DFT results

Calculations on a neutral Ti vacancy in Ti4PdS8 (space group F-43m) (52-atom cell, from the pure elements) with PET-MAD-S 1.6 (machine-learned potential) yield a defect formation enthalpy ΔH_f of 5.40 eV.

Calculations on a neutral K-on-Sn antisite (6-fold site) in KNaSn2Cl6 (space group R3) (30-atom cell, from the pure elements) with PET-OMat-S+D3(BJ) (machine-learned potential) yield a defect formation enthalpy ΔH_f of -1.61 eV.

With LDA, we obtain for the Hᵢ⁰ defect in Ti₅B₂Se (space group I4/mcm) (relative to the pure elements, supercell of 32 atoms) (remark: doubtful: it includes the strain energy of another functional's geometry) a defect formation enthalpy ΔH_f of -1.56 eV.

With GGA-PBEsol, we obtain for a neutral As-on-Pd antisite (11-fold site) in ZrPd5As (space group P4/mmm) (28-atom cell, from the pure elements) a defect formation enthalpy ΔH_f of 1.74 eV.

With HSE, we obtain for the Cr_Sb⁰ defect in CrSb₃S₈ (space group R-3m) (relative to the pure elements, supercell of 24 atoms) (remark: doubtful: it includes the strain energy of another functional's geometry) a defect formation enthalpy ΔH_f of -2.32 eV.

Calculations on the Hᵢ⁰ defect in Ti₅C₃P₂ (space group R-3m) (relative to the pure elements, supercell of 40 atoms) with LDA (remark: doubtful: it includes the strain energy of another functional's geometry) yield a defect formation enthalpy ΔH_f of 0.23 eV.

With LDA, we obtain for the V_P⁰ defect in Mg₂Fe₃P (space group R-3m) (relative to the pure elements, supercell of 24 atoms) (remark: not the ground state; doubtful: it includes the strain energy of another functional's geometry) a defect formation enthalpy ΔH_f of 4.83 eV.

With MACE-MPA-0 (machine-learned potential), we obtain for the V_S⁰ defect (next to 2 Pt and 1 Ti) in TiSnPtS₆ (space group Cm) (relative to the pure elements, supercell of 27 atoms) (remark: doubtful: it includes the strain energy of another functional's geometry) a defect formation enthalpy ΔH_f of 1.35 eV.